Simulation summary

Formula & System & Theory & Remark & Log10 of the forward rate constant in s⁻¹ (200 °C) & Log10 of the forward rate constant in s⁻¹ (300 °C) & Log10 of the forward rate constant in s⁻¹ (400 °C) & Log10 of the backward rate constant in s⁻¹ (300 °C, per site at unit coverages) & Log10 of the reaction probability per collision from the gas (300 °C, if the layer doesn't block it) \\
\hline
transfer of one hydrogen atom from Si3H8* to the surface, leaving SiH3SiH2SiH2*, on NiSi(111) (Ni/Si-terminated, 8.6 preadsorbed CO/nm²) & simulation cell of 1.16 nm² in the surface plane & harmonic transition-state theory on optB88-vdW//rev-vdW-DF2 & the same calculation in rev-vdW-DF2 missed its lab check on clean surfaces' barriers; the surface itself rearranges; the layer rearranges into a higher form than its reference, and a lower one may exist; the saddle is mainly another motion than the bond's breaking & -0.2 & 2.0 & 3.5 & -0.3 & -9.6 \\